Calculated properties

pyrochlore-type PbTiO3 / PBE / modulus of rigidity (G) 53 GPa / elastic modulus 141 GPa; vs expt.: PbTiO3 (P4mm): Young's modulus 81 GPa (298 K)
SrPtZn2 (space group R-3m) / r2SCAN / bulk modulus B0 65 GPa
tetragonal lanthanum cadmium selenide (La2CdSe4) (space group I-42d) / r2SCAN+rVV10 / volume 26.1 Å³/atom
monoclinic sodium beryllium hydride (NaBeH3) (space group P2_1) / r2SCAN / E_f -0.26 eV per atom
tetragonal barium antimonide (Ba3Sb) (space group I4/mmm) / r2SCAN / calculated density 4.43 g/cm³ / cohesive energy of the solid 2.96 eV per atom / Fermi-level density of states 0.51 per eV per atom
GdBi2O4Br (space group P4/mmm) / HSE06 / net magnetization 0.00 μ_B/atom
hexagonal gadolinium nickel arsenide (Gd2NiAs2) (space group P6_3/mmc) / r2SCAN / volume 21.2 Å³/atom
cubic nickel rhenium fluoride (NiReF6) (space group Pn-3) / r2SCAN+U / calculated density 5.53 g/cm³ / formation energy with respect to competing phases 14 meV/atom